Computed values

Formula & Case & Functional & Remark & W Bader charge (ground state) [e] & Bader charge of W with the core hole (hole charge included) [e] & Full span of initial-state W 4f7/2 XPS shifts within the set of like atoms (highest − lowest) [eV] \\
\hline
W(110) (clean surface) & surface W atom (bonded to 10 W, and to O of the adsorbate; level with the adsorbate-free surface's top heavy atom; one of 5 alike) beside reacted O3 (split into 3 × O (on W)), coverage 0.88 per nm² & r2SCAN on r2SCAN+rVV10 geometries & other products may be lower & 0.36 & -0.18 & 0.26 \\